Computed values

Formula & Case & Theory & Remark & Core-level Ga 2p binding-energy shift (relative to its element's mean in the defect-free film) [eV] \\
\hline
a-InGaO (In:Ga = 2:1) & Ga atom (neighbours O at 1.91, 1.92, 1.94 and 2.08 Å; H at 1.65 Å; nearest metal In at 3.15 Å; 1.65 Å from the defect) at an O vacancy holding one H (charge -1; as H on metal; the missing O was bonded to 1 In and 2 Ga; nearest metals Ga at 1.8 Å, Ga at 2.0 Å, In at 2.4 Å, Ga at 2.8 Å and In at 3.1 Å) & HSE06 ΔSCF on r²SCAN geometries & not checked against measurements; a learned potential made the glass; it may ionize in a larger cell; metals trap two of the electrons, and in HSE06 such forms are almost never as stable as charge +1; without the cell's charged background, about 0.2 eV higher per unit of positive charge & -0.29 \\
amorphous-phase Ga$_{2}$O$_{3}$ & Ga atom (neighbours O at 1.81, 1.89, 1.89 and 1.89 Å; nearest metal Ga at 2.96 Å), sample 6, generated by quenching, no defect introduced & LAK ΔSCF on r²SCAN geometries & not checked against measurements; a learned potential made the glass & -0.08 \\
a-InGaO (In:Ga = 1:2) & Ga atom (neighbours O at 1.84, 1.92, 1.96 and 2.21 Å; H at 1.58 Å; nearest metal Ga at 3.14 Å; 1.58 Å from the defect) at an O vacancy holding two H (charge 0; as two H on metals; the missing O was bonded to 2 In and 1 Ga; nearest metals Ga at 1.9 Å, Ga at 2.7 Å, In at 2.9 Å, Ga at 3.2 Å and In at 3.3 Å) & LAK ΔSCF on r²SCAN geometries & not checked against measurements; a learned potential made the glass & -0.74 \\
a-GaZnO (Ga:Zn = 1:1) & Ga atom (neighbours O at 1.80, 1.88, 1.88 and 1.88 Å; nearest metal Zn at 2.96 Å), sample 7, generated by quenching, no defect introduced & LAK ΔSCF on r²SCAN geometries & not checked against measurements; a learned potential made the glass & -0.14 \\
a-InGaO (In:Ga = 1:5) & Ga atom (neighbours O at 1.85, 1.85 and 1.87 Å; H at 1.54 Å; nearest metal Ga at 3.04 Å; 1.54 Å from the defect) at an O vacancy holding one H (charge -1; as H on metal; the missing O was bonded to 1 In and 2 Ga; nearest metals Ga at 1.6 Å, Ga at 2.0 Å, In at 2.2 Å, Ga at 3.3 Å and Ga at 3.3 Å) & LAK ΔSCF on r²SCAN geometries & not checked against measurements; a learned potential made the glass; metals trap two of the electrons, and in HSE06 such forms are almost never as stable as charge +1; without the cell's charged background, about 0.2 eV higher per unit of positive charge & -0.69 \\